Computed values

According to DFT (PBEsol), Hf2N2S in Immm has a V/N of 16.4 Å³/atom.
According to rev-vdW-DF2, trigonal ordered Ga₀.₂₅Al₀.₇₅P₀.₇₅Sb₀.₂₅ in No. 156 has a shear modulus (VRH average) of 38.74 GPa, a Young's modulus (Voigt–Reuss–Hill average) of 98.01 GPa, an elastic stiffness coefficient c11 of 123.5 GPa, an elastic stiffness coefficient c12 of 47.15 GPa, an elastic stiffness coefficient c13 of 32.71 GPa and an elastic stiffness coefficient c33 of 153.8 GPa.
According to MS-B86bl, trigonal Ta₂Si₃C₅ in No. 156 (ε_[0001] = -0.75%, uniaxial) has an electronic DOS in a window of about ±0.2 eV centered on the Fermi energy of 0.289 states/eV per atom, an E_strained − E_unstrained of 0.732 meV per atom and an axial stress under uniaxial loading (tensile positive) of -2.682 GPa.
At the Stillinger-Weber (force field) level, Cd2Zn2SeTe3 in R3m shows a V/N of 29.5 Å³/atom.